First-principles data

At the LAK ΔSCF on r2SCAN geometries level, an O atom (neighbours Ga at 1.89 Å (which has 4 O), Ga at 1.91 Å (4 O), Ga at 1.92 Å (4 O); 1.83 Å from the defect) at an O vacancy holding one H (charge +1; as H on metal; the missing O was bonded to 1 In and 3 Ga; nearest metals Ga at 1.9 Å, Ga at 1.9 Å, Ga at 2.2 Å, In at 2.3 Å and Ga at 3.4 Å) in amorphous In-Ga-O with In:Ga = 1:2 (remark: not checked against measurements; a learned potential made the glass; without the cell's charged background, about 0.2 eV higher per unit of positive charge) shows an EB(O 1s) − ⟨EB(O 1s, defect-free film)⟩ of 1.08 eV.

According to HSE06 ΔSCF on r2SCAN geometries, an O atom (neighbours Ga at 1.88 Å (which has 5 O), Zn at 1.88 Å (4 O), Zn at 1.92 Å (4 O); 3.15 Å from the defect) at interstitial H (charge -1; as H on metal; nearest metals Zn at 1.6 Å, Zn at 1.9 Å, Zn at 2.7 Å, Ga at 2.9 Å and Zn at 3.3 Å) in amorphous In-Ga-Zn oxide (In:Ga:Zn = 1:3:6) (remark: not checked against measurements; a learned potential made the glass; usually not the lowest form at this charge; includes a lasting rearrangement of the glass; without the cell's charged background, about 0.2 eV higher per unit of positive charge) has an EB(O 1s) − ⟨EB(O 1s, defect-free film)⟩ of -0.44 eV.

According to PBEsol ΔSCF on HSE06 geometries, an O atom (bonded to 2 Si at 1.63 to 1.70 Å with an angle of 132°; 1.6 Å from the defect's centre; 0.7 Å into the amorphous Si3N4 from the interface) at a regular Si atom (as a self-trapping site) (charge -2; 1.0 Å into the amorphous Si3N4 from the interface) in a stack of SiO2 on Si3N4 (remark: atoms' shifts narrowly missed their lab check; one small model of the interface; a lower structure may be missing; includes this model's interface dipole) has an O 1s CLS vs. mean BE inside defect-free a-SiO₂ of -2.38 eV, an oxygen 1s chemical shift excluding final-state screening, referred to the average photoemission line inside the amorphous SiO₂ film without the defect of -1.58 eV and a core-hole relaxation contribution to the O 1s chemical shift vs. the defect-free a-SiO₂ interior average of -0.80 eV.

At the HSE06 ΔSCF level, an O atom (bonded to 2 Al at 1.70 to 1.71 Å with an angle of 143°; 2.8 Å from the defect's centre; 2.1 Å into the amorphous Al2O3 from the interface) at an O vacancy with added N (charge 0; spin moment 1 μB; 1.4 Å into the amorphous Al2O3 from the interface) in a stack of amorphous Al2O3 on amorphous InGaZnO4 (remark: atoms' shifts narrowly missed their lab check; one small model of the interface; the mean of any spin-split line) shows an O 1s chemical shift relative to the same atom in the absence of the defect of -0.08 eV.

According to HSE06 ΔSCF, an O atom (bonded to 4 Hf at 2.12 to 2.31 Å; 2.5 Å from the defect's centre; 5.2 Å into the monoclinic HfO2 from the interface) at an O vacancy (charge 0; 5.9 Å into the monoclinic HfO2 from the interface) in a stack of m-HfO₂(001)/a-SiO₂ heterostructure (remark: atoms' shifts narrowly missed their lab check; one small model of the interface) has an O 1s chemical shift relative to the same atom in the absence of the defect of 0.07 eV.

According to r2SCAN ΔSCF on HSE06 geometries, an O atom (bonded to 1 Si at 1.61 Å and 2 Hf at 2.15 to 2.32 Å; 3.3 Å from the defect's centre; 0.4 Å into the amorphous HfO2 from the SiO2/HfO2 interface nearest the channel's lower face) at Si on Hf's site (charge 0; 1.9 Å into the amorphous HfO2 from the SiO2/HfO2 interface nearest the channel's lower face) in a stack of HfO₂/SiO₂ bilayer on (001) silicon (remark: atoms' shifts narrowly missed their lab check; one small model of the interface; includes a wider rearrangement of the stack; includes this model's interface dipole) has an O 1s core-level shift relative to the mean binding energy inside the defect-free amorphous SiO₂ on the channel's upper face of -1.02 eV.

According to r2SCAN ΔSCF on HSE06 geometries, an O atom (bonded to 2 Si at 1.63 to 1.66 Å with an angle of 131°; 1.5 Å from the defect's centre; 5.4 Å into the amorphous SiO2 from the interface) at interstitial H (charge +1; 4.1 Å into the amorphous SiO2 from the interface) in a stack of non-crystalline SiO₂ layer over a non-crystalline InGaZnO₄ underlayer (remark: atoms' shifts narrowly missed their lab check; one small model of the interface) has an O 1s chemical shift relative to the same atom in the absence of the defect of 1.60 eV.

At the r2SCAN ΔSCF on r2SCAN+rVV10 geometries level, an O atom (in ClHO2V; bonded to H and V; accepting an H bond from O, donating an H bond to O) of the adsorbed product of the step O-VOCl2* + H2O → O-VOCl(OH)* + HCl (earlier: VOCl3 binds at O-H and loses Cl as HCl) on α-cristobalite SiO₂ (101) with silanol number αOH = 4.9 nm⁻² (single silanols) (areal coverage of 0.61 per square nanometer) (remark: not checked against measurements; the product may have lower forms) shows an O 1s binding energy shift relative to O bonded to V in gas-phase VOCl₃ of -0.67 eV, an initial-state term of ΔEB(O 1s) relative to O attached to V in VOCl₃ gas of -0.69 eV and a final-state contribution to the O 1s core-level shift relative to O bonded to V in gas-phase VOCl₃ of 0.02 eV.